OH-terminated α-cristobalite SiO2(101) with 4.9 single Si-OH groups per nm², band of the O-H stretch of hydrogen-bonded OH bonded to Si (one mode per cell) at the reacting site after the step Hf-O-H* + Hf(NMe2)4 → Hf-O-Hf(NMe2)3* + HNMe2 (earlier: HfCl4 binds at O-H and loses Cl as HCl, then H2O replaces the grafted group's Cl with OH, releasing HCl (three times)), cell covering 1.6 square nanometres by r²SCAN+rVV10 (remark: the product may have lower forms) -> mean length of the stretching bonds 1.049 Å, Cartesian force constant between the bond's two atoms (along the bond) 19.0 eV/Å², hydrogen-bond length from H to N 1.60 Å